Calculations on CoMn5V6 (Immm, orthorhombic) with r²SCAN yield a Bader volume averaged over V sites of 11.0 Å³, a Bader volume averaged over Mn sites of 14.5 Å³ and a Bader volume averaged over Co sites of 14.6 Å³.
With r²SCAN, we obtain for Zn6Pt5La3 (Pmmn, orthorhombic) a Bader volume averaged over La sites of 20.6 Å³, a Bader volume averaged over Pt sites of 24.1 Å³ and a Bader volume averaged over Zn sites of 14.1 Å³.
Calculations on GaAsO4 (C2221) with r²SCAN yield a Bader volume averaged over Ga sites of 8.8 Å³, a Bader volume averaged over As sites of 7.6 Å³ and a Bader volume averaged over O sites of 17.9 Å³.
Calculations on HgH (Fddd, orthorhombic) with r2SCAN+rVV10 yield a Bader volume averaged over Hg sites of 30.8 Å³ and a Bader volume averaged over H sites of 9.7 Å³.